DFT results

Compound & Space group & Case & Functional & Remark & Computed band gap [eV] \\
\hline
Ag$_{3}$VS$_{3}$Se & R3m, No. 160 & - & r²SCANh+SOC & - & 1.49 \\
AsSeCl & P2$_{1}$/m, No. 11 & - & CAM-B3LYP & - & 3.89 \\
HfSnO$_{4}$ & Cmmm, No. 65 & -3% (001) biaxial strain & HSE06 & - & 4.37 \\
CaPt$_{5}$ & P6/mmm, No. 191 & - & HSE06 & - & 0.00 \\
Ti4WCu3 & P4/mmm & on the lattice of Ti4WZn3 & TPSS & - & 0.00 \\
TiIrMgAl & F$\bar{4}$3m, No. 216 & - & TASK & - & 1.30 \\
HfPtZn$_{4}$ & P6/mmm, No. 191 & - & PBEsol & - & 0.00 \\
Hf$_{2}$ZrN & Immm, No. 71 & keeping the Hf$_{2}$TiN lattice & HSE06 & - & 0.00 \\
Sc$_{2}$HfO$_{5}$ & Cmcm, No. 63 & - & HSEsol+SOC & - & 6.50 \\
ordered Mg$_{0.75}$Zn$_{0.25}$O & P$\bar{4}$3m, No. 215 & - & vdW-DF3-opt1 & - & 2.74 \\
MgCdZn$_{2}$O$_{4}$ & I$\bar{4}$m2, No. 119 & (001)-plane biaxial strain: +3%, cell clamped out of plane & PBEsol+D3(BJ) & - & 0.24 \\
Zr$_{2}$AgCu & P4/mmm, No. 123 & - & HSE06 & - & 0.00 \\
AgIn$_{4}$AlTe$_{8}$ & P$\bar{4}$2m, No. 111 & - & r²SCAN & - & 0.76 \\
BaAs$_{3}$ & C2/m, No. 12 & - & HISS+SOC & doubtful & 0.37 \\
ordered Pd$_{4}$Te$_{0.5}$S$_{0.5}$ & P$\bar{4}$, No. 81 & -1.6% (001) biaxial strain & r²SCAN & - & 0.00 \\
K$_{2}$LiIrCl$_{6}$ & I4/m, No. 87 & - & HSE06 & - & 3.23 \\
RbAgSc$_{2}$S$_{4}$ & P$\bar{6}$m2, No. 187 & keeping the RbKSc$_{2}$S$_{4}$ lattice & DSH & - & 3.41 \\
Cs6Te2SeS & P3 & - & HSE06 & - & 2.50 \\
monoclinic Sr6SeSTe4 & C2/m & - & HSE03 & - & 2.30 \\
Sr$_{4}$PbS$_{5}$ & I4/m, No. 87 & - & LDA & - & 2.01 \\
Zr3ScCd4 & I4mm & on the lattice of Zr3ScAu4 & WC & - & 0.00 \\
TiSiC$_{2}$ & R3m, No. 160 & +1% (0001) biaxial strain & HISS & - & 2.11 \\
La$_{2}$GaSe & R$\bar{3}$m, No. 166 & - & HSE06 & - & 0.00 \\
CdI2-type nickel(IV) oxide & - & strained +1.2% in shear between [1$\bar{1}$00] and [0001] & DSH & - & 3.22 \\